Simulation summary

Q: What does rev-vdW-DF2//r2SCAN+rVV10 give for the reaction Al* + F* + HCl(g) → AlCl* + HF(g) at a top Al atom (originally bonded to 2 O and 2 F) on amorphous Al₂O₃ with 7.2 F/nm² (surface unit cell of 1.11 nm²) (remark: not checked against measurements; one patch of a glass that a learned potential made; the surface is metastable, as it has a lower form)?
A: The reaction energy of the ligand's uptake is 0.24 eV.

Q: What does r2SCAN+rVV10 on rev-vdW-DF2 geometries give for an ordered monolayer of the thiol C8H18S (R-SH → RS* + ½ H2, R = octyl) on bare (0001)-oriented ruthenium surface (remark: this kind of calculation missed its lab check)?
A: The packing density with the lowest energy per molecule (out of 3.97, 4.54 and 5.29) is 3.97 molecules/nm².

Q: What does LAK ΔSCF on r2SCAN geometries give for a Zn atom (with a share of the trapped electrons; neighbours O at 1.92, 1.98 and 2.07 Å; nearest metal In at 2.62 Å; 4.04 Å from the defect) at interstitial H (charge -1; as a hydroxyl; nearest metals Zn at 2.4 Å, Zn at 2.4 Å, Zn at 2.6 Å, In at 2.9 Å and In at 3.0 Å) in amorphous oxide with a metal composition of In:Ga:Zn = 2:1:2 (remark: not checked against measurements; a learned potential made the glass; it may ionize in a larger cell; metals trap two of the electrons, and in HSE06 such forms are almost never as stable as charge +1; includes a lasting rearrangement of the glass; without the cell's charged background, about 0.2 eV higher per unit of positive charge)?
A: The core-level Zn 2p binding-energy shift (relative to its element's mean in the defect-free film) is -0.86 eV.

Q: What does HSE06 give for the F_O–V_O complex in monoclinic HfO₂ (4-fold Hf-coordinated O site (mean distance 2.20 Å) and 3-fold Hf-coordinated O site (mean distance 2.08 Å), total magnetic moment 0 μB for q = -1 and 1 μB for q = -2) (remark: a lower electronic state was found; the host also self-traps holes; such values missed their lab check)?
A: The emission width at 0 K (hole capture at charge -2) is 0.45 eV.

Q: What does harmonic transition-state theory on rev-vdW-DF2 give for the reaction CH3CN* + O* → CH2CN* + OH* on Mo(110) (remark: this method missed its lab check on barriers)?
A: The log10 of the forward rate constant in s⁻¹ (200 °C, per site at unit coverages) is -5.6, the log10 of the forward rate constant in s⁻¹ (300 °C, per site at unit coverages) is -2.4, the log10 of the forward rate constant in s⁻¹ (400 °C, per site at unit coverages) is -0.1 and the log10 of the backward rate constant in s⁻¹ (300 °C, per site at unit coverages) is 9.4.

Q: What does r2SCAN+rVV10 give for AlCl₃ on C(100)-(2×1):H with one H per dimer carbon (undissociated, 0.99 molecules/nm²)?
A: The net Bader charge on the adsorbate is -0.01 e and the vacuum level shift on adsorption is 0.49 eV.

Task: estimate the r2SCAN on HSE06 geometries result for a Cuᵢ center in zinc-blende SiGe (space group F4̄3m) (an ordered alloy, charge 0, spin 1/2, about Td symmetry, nucleus: Cu with 4 Si at 2.45 Å and 6 Ge at 2.80 to 2.81 Å, part of the defect and with the most spin) (remark: transition-metal guests' couplings missed their lab check; probably depends on the cell's size).
Answer: isotropic ⁶³Cu hyperfine coupling a 1800 MHz and axial ⁶³Cu hyperfine coupling b (A∥ = a + 2b) 0.00 MHz

Task: estimate the RPBE result for Sc on Ta's site in θ-TaN (space group P-6m2) (remark: not checked against measurements).
Answer: relaxation volume 1.3 Å³, slope of the formation energy with tensile biaxial strain in the (001) plane -76 meV/% and slope of the formation energy with tensile strain under uniaxial stress along [100] -27 meV/%

Q: What does B2GP-PLYP-D3(BJ)//ωB97X-D3(BJ) give for gaseous CH2(SiCl3)2 (name: bis(trichlorosilyl)methane)?
A: The vertical ionization energy is 11.25 eV, the adiabatic ionization energy is 10.58 eV and the adiabatic electron affinity is 0.63 eV.

Task: estimate the HSE06 on r2SCAN geometries result for an O atom (bonded to 1 In, 1 Ga and 1 Zn at 1.85 to 2.01 Å) in amorphous In-Ga-Zn oxide (In:Ga:Zn = 2:2:1) (defect-free, quenched sample 7) (remark: such values missed their lab check; a learned potential made the glass).
Answer: quadrupole coupling C_Q of ¹⁷O 5.16 MHz

Task: estimate the r2SCAN+rVV10 result for tricarbonyl(1,3-cyclohexadiene)ruthenium adsorbed on β-Si3N4(0001) with 6.0 F and 6.0 NH per nm² (undissociated, 0.67 molecules/nm²).
Answer: net Bader charge on the adsorbate 0.02 e and vacuum level shift on adsorption -0.19 eV

Q: What does rev-vdW-DF2 give for a single Cl atom adsorbed on a free-standing buckled antimonene monolayer (remark: not checked against measurements)?
A: The binding energy of the free neutral atom to the sheet (positive if bound) is 2.18 eV.

Task: estimate the BEEF-vdW on rev-vdW-DF2 geometries result for an ordered monolayer of the carboxylic acid C11H5F17O2 (R-COOH → RCOO* + ½ H2, R = 1H,1H,2H,2H-perfluorodecyl) on bare (111)-oriented copper surface (remark: not checked against measurements; a small difference, which magnifies errors).
Answer: reaction energy per added molecule (on going from 2.60 to 3.04 per nm², negative if favourable) -2.4 eV and reaction energy per added molecule (on going from 3.04 to 3.64 per nm², negative if favourable) -1.3 eV

Task: estimate the CCSD(T)//ωB97X-D3(BJ) result for gaseous ZrO (name: zirconium monoxide) (remark: not checked against measurements; a ground state's spin is unsure).
Answer: vertical electron affinity 1.12 eV and adiabatic electron affinity 1.20 eV

Q: What does r²SCAN give for a Ga atom (bonded to 4 O; 3.72 Å from the defect) at an O vacancy (charge 0; the missing O was bonded to 1 Ga and 3 Zn; nearest metals Ga at 1.5 Å, Zn at 1.5 Å, Zn at 2.6 Å, Zn at 2.7 Å and Ga at 3.6 Å) in InGaZnO₄ in the amorphous phase (remark: not checked against measurements; a learned potential made the glass; with the core hole its sign may differ)?
A: The initial-state Ga 1s binding-energy shift (relative to its element's mean in the defect-free film) is -0.12 eV and the initial-state Ga 1s binding-energy shift (relative to the same atom without the defect) is -0.02 eV.

Q: What does optB88-vdW//rev-vdW-DF2 give for dissociation of adsorbed SiH₂Br₂ into SiHBr₂* and H* on Si-terminated t-WSi₂(112) (tetragonal) (remark: not checked against measurements)?
A: The reaction energy (each species adsorbed separately) is -1.28 eV.

Q: What does HSE06 + transition-state theory with a kT/h prefactor give for a Si dangling bond with mixed back-bonding (two C, one N) near nitrided-SiO<sub>2</sub>-covered 4H-SiC(11-20) (0.6 Å into the 4H-SiC from interface 1, total charge +1, reaction: among the atoms of Si-H, a step that forms C-H) (remark: one path at one site in one model; a more direct path may be much lower; the end differs between HSE06 and r2SCAN; this method missed its lab check)?
A: The log10 of the zero-point-corrected reverse rate per second (at 125 °C) is 10.9 and the log10 of the zero-point-corrected reverse rate per second (at 400 °C) is 11.9.

Q: What does ωB97M-V//ωB97X-D3(BJ) give for the gas-phase dissociative ionization e⁻ + HfCl2(OEt) → HfCl(OEt)⁺ + Cl + 2 e⁻ (remark: not checked against measurements)?
A: The thermochemical threshold energy at 0 K is 11.91 eV.

Q: What does r2SCAN+rVV10 give for wurtzite GaN with Be on 16.7% of the cation sites and Ti on 16.7% of the cation sites (stress-free, one quasi-random Ga32Be8Ti8N48 cell, single domain)?
A: The clamped-ion piezoelectric constant e33 is -0.97 C/m², the internal-strain part of the piezoelectric constant e33 is 2.18 C/m² and the clamped-ion elastic constant C33 is 438 GPa.

Task: estimate the DD-PBE0 on HSE06 geometries result for the Mg_Si–V_C complex in 4H-SiC (space group P6₃mc) (4H polytype, charge -1, spin 1/2, on the hexagonal site of C and the quasi-cubic site of Si, about Cs symmetry, nucleus: Si with 3 C at 1.87 to 1.91 Å, 3.2 Å from the atom with the most spin, mean of 2 alike).
Answer: net spin on the atom (in its Voronoi cell) 0.095 electrons

Q: What does RPBE ΔSCF on r2SCAN+rVV10 geometries give for a surface Al atom (bonded to 6 Ni and 4 Al, and to Br of the adsorbate; level with the adsorbate-free surface's top heavy atom) beside reacted HBr (split into Br (on Al and Ni) and H (on Ni)) on clean NiAl(110) (coverage = 1.08/nm2) (remark: its lab check passed, but had no case like this; other products may be lower)?
A: The core-level Al 2p3/2 binding-energy shift (relative to the substrate's own line) is 0.38 eV.

Task: estimate the r²SCAN result for substitutional titanium (Ti_Ga) with additional hydrogen near the a-Al₂O₃/a-InGaZnO₄ heterointerface (2.2 Å into the a-InGaZnO₄ from interface 1) (remark: one site in one model; this method missed its lab check).
Answer: O-H bond length (charge state +2) 0.984 Å, harmonic O-H stretch wavenumber (charge state +2) 3340 cm-1, anharmonic O-H stretch wavenumber (charge state +2) 3033 cm-1, harmonic O-D stretch wavenumber (charge state +2) 2431 cm-1 and anharmonic O-D stretch wavenumber (charge state +2) 2271 cm-1

Task: estimate the ωB97M-V//ωB97X-D3(BJ) result for gaseous W(C2Me2)(CO)4⁺ (cation of: (2-butyne)tetracarbonyltungsten).
Answer: ground-state spin multiplicity 2

Task: estimate the ωB97X-D3(BJ) result for gaseous SF6⁻ (doublet, anion of: sulfur hexafluoride).
Answer: zero-point energy 0.373 eV, lowest harmonic wavenumber 116 cm-1 and highest harmonic wavenumber 743 cm-1